First-principles data

formula, symmetry, system, lab value, theory, result
BaSi2 (barium silicide), "P6/mmm, hexagonal", "-3% biaxial strain in the (11-20) plane, other dimensions held", unstrained BaSi2 (Pnma): band gap = 1.3 eV, HSE, calculated bandgap 0.00 eV
Y2Ni2Cu intermetallic, "Immm, orthorhombic", -, -, HSE, "density of states N(E) averaged over approximately EF ± 0.2 eV 0.414 states/eV per atom; modulus of rigidity (Hill average) 22.32 GPa; Young's modulus (Voigt–Reuss–Hill average) 61.86 GPa; VRH Poisson's ratio 0.386; speed of sound (longitudinal, polycrystalline) 4.261 km s⁻¹; speed of sound (shear waves, polycrystal) 1.839 km s⁻¹"